Calculated properties

YScS<sub>2</sub>Br<sub>2</sub> in Pmm2, orthorhombic by r²SCAN+rVV10 shifted to the HSE06 gap -> refractive index at 589 nm (along a) 2.31, refractive index at 589 nm (along b) 2.38, refractive index at 589 nm (along c) 2.18
LaNiIr<sub>2</sub>Al<sub>4</sub> in R-3m, rhombohedral by r2SCAN meta-GGA -> quadrupole coupling size (Ni) 4.87 MHz, highest NQR line (Ni) 2.44 MHz
Y<sub>3</sub>ScSi<sub>2</sub> in Immm, orthorhombic by r2SCAN meta-GGA -> electrons per atom (filled shells, Y 4d) 2.1, band centre from the Fermi level (filled shells, Y 4d) -1.76 eV, electrons per atom (filled shells, Sc 3d) 1.8, band centre from the Fermi level (filled shells, Sc 3d) -1.48 eV, electrons per atom (filled shells, Si 3p) 3.3, band centre from the Fermi level (filled shells, Si 3p) -2.15 eV
CsEuMgTe3 in Cmcm by r²SCAN+rVV10 -> volume 38.5 Å³/atom